DFT results

4H-CSi (P63mc, no. 186), interstitial iron, 4H polytype, charge -1, spin 1/2, about C1 symmetry, nucleus: C with 4 Si at 1.79 to 1.98 Å and 1 Fe at 2.00 Å, 2.0 Å from the atom with the most spin by PBEsol on HSE06 geometries -> carbon-13 contact hyperfine coupling -2.89 MHz, ¹³C anisotropic hyperfine parameter b (A∥ = a + 2b) 3.58 MHz, spin-up minus spin-down electron count in the atom's Voronoi cell 0.035 electrons
Sc-O bond breaking by F⁻(aq) in Sc2O3 modeled as a ScF2(H2O)-OSc(OH)2(H2O) cluster, 3 additional explicit waters, etchant concentration 1 mol/L, via initial coordination of the entering group to the metal by PBE0-D3(BJ)/SMD//B3LYP-D4 (remark: this method missed its lab check; the change with temperature is unreliable; the metal has fewer neighbors than in many solids, so may react far more easily than its film; the metal may hold too few waters; ωB97M-V's barriers on metals are below measured ones; forms with a further bridge, which can be much lower, were left out) -> log10 of the Eyring rate constant per bond (s⁻¹) at 80 °C and 1 M etchant 5.9
amorphous In-Zn oxide (In:Zn = 1:1), In atom (bonded to 5 O and 1 H; to 5 O without the defect; 2.04 Å from the defect) at interstitial H (charge -1; as H on metal; nearest metals In at 1.8 Å, In at 2.0 Å, In at 2.9 Å, In at 2.9 Å and In at 3.0 Å) by r2SCAN (remark: such values missed their lab check, which had only other elements; a learned potential made the glass; usually not the lowest form at this charge) -> C_Q (e²qQ/h) of ¹¹⁵In 167 MHz, EFG tensor asymmetry 0.45
reaction CHCHCHCHCHO* + O* → CHCHCHCCHO* + OH* on the Ir(111) surface by optB88-vdW//rev-vdW-DF2 (remark: not checked against measurements) -> ΔrE for separately adsorbed species 0.06 eV
symmetrical tilt grain boundary (11-28)[1-100] in hcp zirconium by RPBE (remark: not checked against measurements; the work of separation may be too high; may not be converged; may depend on the cell's size; the boundary is a wide layer) -> work of separation 2.67 J/m2
cubic AsB (F-43m, no. 216), interstitial hydrogen adjacent to substitutional carbon on the arsenic site, lowest formation energy configuration for each q by HSE06 (remark: not checked against measurements) -> algebraically smallest eigenvalue of Pij, the elastic dipole tensor, in the -1 charge state with EF at the valence-band edge (positive if the crystal expands) -13.9 eV, intermediate principal double-force moment of the defect (elastic dipole, positive = expansive), charge -1, Fermi level at the top of the valence band -13.9 eV, highest elastic dipole principal value for the defect with charge -1, Fermi level at the top of the valence band (expansion positive) 8.3 eV
amorphous SiO2 with 4.1 Si-CH3 per nm², recoil ejection of O from the surface, individual trajectory of oxygen recoiling perpendicularly outward from 1.86 Å below the slab's highest atom, initial kinetic energy 10.5 eV, 2 O–Si bonds to the surface, 0 K, 1.45 nm² cell by r2SCAN molecular dynamics (remark: a learned potential made the glass) -> atomic-sphere magnetic moment of the O at t = 4.95 fs 0.00 Bohr magnetons, atomic-sphere magnetic moment of the O at t = 11.02 fs 0.00 Bohr magnetons, atomic-sphere magnetic moment of the O at t = 19.48 fs 0.17 Bohr magnetons, atomic-sphere magnetic moment of the O at t = 31.48 fs 1.33 Bohr magnetons, atomic-sphere magnetic moment of the O at t = 47.98 fs 1.48 Bohr magnetons, atomic-sphere magnetic moment of the O at t = 65.98 fs 1.53 Bohr magnetons
hcp Ti, Vac_{Ti}-mediated Sn_{Ti} diffusion, path: the lowest for long-range travel within one plane by PBEsol (remark: a rival form or path lies close; this method missed its lab check) -> migration volume (positive if pressure raises the barrier) -1.9 Å3, biaxial strain sensitivity of the activation energy for migration, (001) plane, tension positive 14 meV/%, minimum strain derivative of the migration barrier over orientations, uniaxial stress along [100] (tensile strain positive) -40 meV/%, maximum strain derivative of the migration barrier over orientations, uniaxial stress along [100] (tensile strain positive) 69 meV/%
Al3V (I4/mmm, no. 139), interstitial nitrogen, D0₂₂ phase by r2SCAN (remark: not checked against measurements) -> defect formation energy relative to the lowest-energy N site at the Al-rich limit where a native defect becomes spontaneous 0.81 eV, defect formation energy relative to the lowest-energy N site at the V-rich limit where a native defect becomes spontaneous 0.00 eV, formation energy above that of the most favorable N site, for chemical potentials at the middle of their allowed range 0.00 eV
glassy InGaZnO4, O atom (bonded to 3 In; 2.85 Å from the defect) at an O vacancy holding two H (charge 0; as two H on metals; the missing O was bonded to 1 In, 1 Ga and 1 Zn; nearest metals Ga at 1.9 Å, Zn at 2.3 Å, In at 2.5 Å, Ga at 2.8 Å and Ga at 3.1 Å) by HSE06 on r2SCAN geometries (remark: such values missed their lab check; a learned potential made the glass; includes a lasting rearrangement of the glass) -> ¹⁷O quadrupolar coupling constant C_Q 4.20 MHz
hydroxylated α-Al2O3(0001), with 15.3 bridging OH per nm², C atom (bonded to H, O and 2 C; one of 4 alike) of intact adsorbed Hf(OiPr)4, coverage 0.73 per nm² by r2SCAN ΔSCF on r2SCAN+rVV10 geometries (remark: its lab check passed, but had no case like this) -> binding energy Eb of the carbon 1s level with respect to the vacuum level of the surface without adsorbates (calibrated to one measured line) 290.85 eV
beta-N4Si3 (P63/m, no. 176), substitutional magnesium on the silicon site, charge 0, spin 1, about Cs symmetry, nucleus: N with 3 Si at 1.72 to 1.74 Å, 5.58 Å from the atom with the most spin, mean of 2 alike by PBEsol on HSE06 geometries -> ¹⁴N isotropic hyperfine coupling constant 0.70 MHz, b(¹⁴N) in A∥ = a + 2b 0.80 MHz, e²Qq/h (¹⁴N) -1.96 MHz, spin-up minus spin-down electron count in the atom's Voronoi cell 0.029 electrons
zinc-blende AlP (F-43m), Sn on Al's site, charge +1, no free-carrier scattering, 1e20 defects/cm³ by r2SCAN + T-matrix and Boltzmann transport (remark: this method missed its lab check on dopants that give free carriers; the defect's scattering is probably a little low) -> lattice thermal conductivity κL at 300 K for a boundary mean free path of 20 nm 11.3 W m-1 K-1, lattice thermal conductivity κL at 300 K for a boundary mean free path of 100 nm 22.0 W m-1 K-1, lattice thermal conductivity κL at 300 K for a boundary mean free path of 1000 nm 33.5 W m-1 K-1
gas-phase ion-pair formation e⁻ + As(vinyl) → As⁻ + C2H3⁺ + e⁻ by B2GP-PLYP-D3(BJ)//ωB97X-D3(BJ) (remark: not checked against measurements) -> thermochemical reaction threshold ΔE(0 K) 10.69 eV
(001) CuCl2 surface, reaction Cu(py)2* + 2 Cl* → Cu vacancy + CuCl2(py)2(g) (py = pyridine) at a top Cu atom (originally bonded to 4 Cl), surface unit cell of 1.67 nm² by HSE06-D3(BJ)//r2SCAN+rVV10 (remark: not checked against measurements; a lower magnetic state may exist; a state may be metastable; its electronic state is in doubt) -> E_des of the etch product 2.41 eV
an isolated pair of neutral Cl atoms, lowest electronic state found, head-on collision, by centre-of-mass energy by scalar-relativistic CCSD(T) (remark: not checked against measurements) -> minimum internuclear distance at a collision energy of 1000 eV 0.4399 Å
gas-phase reaction BiI2 → BiI + I by PBE0-D3(BJ) (remark: not checked against measurements; spin-orbit coupling is treated only roughly) -> bond dissociation energy at 298 K (as an enthalpy) 163.9 kJ/mol, reaction entropy at 298 K and 1 bar 101 J/(mol K)
C (Fd-3m, no. 227), (111) cleavage, cut across the 1.54 Å interlayer gap by r2SCAN -> rigid-body separation energy E_sep at a crack opening of 1.4 Å 10.407 J/m2, rigid-body separation energy E_sep at a crack opening of 1.9 Å 11.069 J/m2, rigid-body separation energy E_sep at a crack opening of 2.6 Å 11.347 J/m2, rigid-body separation energy E_sep at a crack opening of 3.6 Å 11.427 J/m2, unrelaxed cleavage energy at full separation 11.427 J/m2
clean (0001) surface of cobalt, reaction Ti(NMe2)4 → Ti(NMe2)3* + NMe2* (Ti(NMe2)4 = tetrakis(dimethylamido)titanium), 0.84 nm² surface unit cell by r2SCAN+rVV10 (remark: crowded by its periodic images; the saddle may be that of another motion) -> Ti–N separation at the saddle point for the bond that breaks 3.24 Å, lower bound on the imaginary frequency of the transition state 52 cm⁻¹
B6Ni12Sr (R-3m, no. 166), r²SCAN geometry by PBEsol + Boltzmann transport with a constant mean free path (remark: the same calculation in r2SCAN missed its lab check) -> ordinary RH (B ∥ a, B → 0, 295 K) -1.29 ×10⁻¹⁰ m³/C, ordinary Hall resistivity per unit field ρH/B at 295 K for weak B along c (negative for electron-like conduction) -0.356 ×10⁻¹⁰ m³/C, ordinary ⟨RH⟩ (295 K, B → 0, orientation average) -0.982 ×10⁻¹⁰ m³/C
amorphous HfO2 with 6.7 OH per nm², reaction O-[C6H11]* + HfCl4 → O-HfCl3* + [C6H11]Cl at a full inhibitor layer of 3-hexyne (bound by hexyne + H* → C6H11*; 2.5 per nm²), 1.19 nm² cell, gas at 10 Pa by transition-state theory on HSE06-D3(BJ)//r2SCAN+rVV10 (remark: not checked against measurements; from a constrained structure, not a true saddle; one patch of a glass that a learned potential made; with estimated vibrations) -> common logarithm of the forward reaction rate coefficient (per second, from the adsorbed state) at 250 °C -9.7
[1-210](10-15) symmetric tilt GB (tilt axis, then GB plane) in hcp Hf by r2SCAN + Landauer transport (remark: this method missed its lab check; may not be converged) -> ASR (area-specific resistance) 2.92 fΩ m², electron reflection coefficient R (mean) 62.6 %, ballistic Landauer conductance per unit area 0.2146 ×10¹⁵ S/m²
surface site with coordination number 5 on α-AlF3(01-12), reaction Al(NMe3)* + NMe3(g) → Al(NMe3)2* at a top Al atom (originally bonded to 5 F), surface unit cell of 1.92 nm² by r2SCAN+rVV10 (remark: not checked against measurements; a state may be metastable) -> ligand uptake energy (negative = exothermic) 1.33 eV
amorphous indium gallium zinc oxide with an atomic ratio of In:Ga:Zn = 1:3:2, O atom (bonded to 1 In, 1 Ga and 2 Zn; 2.96 Å from the defect) at interstitial H (charge +1; as a hydroxyl; nearest metals Zn at 2.5 Å, In at 2.7 Å, Zn at 2.8 Å, Ga at 3.0 Å and Zn at 3.0 Å) by HSE06 on r2SCAN geometries (remark: such values missed their lab check; a learned potential made the glass) -> ¹⁷O quadrupolar coupling constant C_Q -4.58 MHz
AlN(0001) with θ(NH2) = 0.75 and θ(NH3) = 0.25 per top-layer Al atom, reaction NH2* + BuPO3H2 → O2P(OH)Bu* + NH3 (BuPO3H2 = butylphosphonic acid), 1.00 nm² surface unit cell by r2SCAN+rVV10 (remark: the polar slab has an unscreened field) -> lower bound on the imaginary frequency of the transition state 39 cm⁻¹
[VOF(H2O)4]⁺(aq), spin doublet, distorted octahedral coordination by B3LYP-D4/C-PCM with no outer waters -> V-F distance 1.846 Å, V–oxo bond length 1.585 Å, r_min(V–O_water) 2.065 Å, maximum V–O distance to coordinated water 2.278 Å
wurtzite AlN with In on 8.33% of the cation sites, (0001) film at -3% biaxial strain, one quasi-random Al44In4N48 cell, single domain by r2SCAN+rVV10 (remark: not checked against measurements) -> piezoelectric coefficient e33 0.97 C m⁻², piezoelectric coefficient e31 -0.77 C m⁻², piezoelectric coefficient e15 -0.55 C m⁻², e31,eff of a substrate-clamped thin film -1.01 C m⁻²
Si(110):H (1 H on each outermost Si), recoil ejection of SiH from the surface, kick 25° from the outward normal at a random open azimuth to the group SiH as a whole, which has 3 Si-Si bonds to the surface and whose Si lies 1.22 Å below the highest atom, 1.25 nm² cell at 0 K, one trajectory after a recoil of 11.61 eV by r2SCAN molecular dynamics -> restoring force on the SiH group at t = 7.28 fs 2.93 eV/Å, restoring force on the SiH group at t = 13.63 fs 3.42 eV/Å, restoring force on the SiH group at t = 21.46 fs 3.18 eV/Å, restoring force on the SiH group at t = 30.11 fs 2.46 eV/Å, restoring force on the SiH group at t = 40.53 fs 1.57 eV/Å, restoring force on the SiH group at t = 53.05 fs 1.41 eV/Å
gaseous Te(NH2)(NEtMe), name: amido(ethylmethylamido)tellurium by ωB97M-V//ωB97X-D3(BJ) -> Te 5p AO contribution to the excess-electron MO (optimized anion) 50 %, N 2p AO contribution to the excess-electron MO (optimized anion) 37 %, rms radius of the added electron's orbital at the anion equilibrium geometry 2.2 Å
appearance of O⁺ from gaseous RuO3F under electron impact (co-products: RuO2F + 2 e⁻) by B2GP-PLYP-D3(BJ)//ωB97X-D3(BJ) (remark: not checked against measurements) -> thermochemical reaction threshold ΔE(0 K) 16.69 eV
amorphous indium gallium zinc oxide with an atomic ratio of In:Ga:Zn = 3:1:2, In atom (bonded to 5 O; 3.03 Å from the defect) at an O vacancy holding two H (charge +2; as one H on metal and a hydroxyl; the missing O was bonded to 1 In, 1 Ga and 2 Zn; nearest metals Zn at 1.7 Å, Ga at 2.0 Å, Zn at 2.1 Å, In at 3.0 Å and Ga at 3.4 Å) by HSE06 on r2SCAN geometries (remark: such values missed their lab check, which had only other elements; a learned potential made the glass; includes a lasting rearrangement of the glass) -> C_Q (e²qQ/h) of ¹¹⁵In 412 MHz
Ga dangling bond with two As and one O back-bond near the Al2O3/cation-terminated In0.5Ga0.5As(001) interface, 0.5 Å into the In0.5Ga0.5As from interface 1, the upper cation-terminated (001) face of In0.5Ga0.5As against Al2O3, total charge 0, reaction: Ga• + H2O → Ga-OH + H by HISS (remark: one path at one site in one model; the dangling bond's spin starts on another atom; the released atom ends up bonded, not free; the reactants have a lower arrangement; not checked against measurements) -> forward reaction barrier 1.10 eV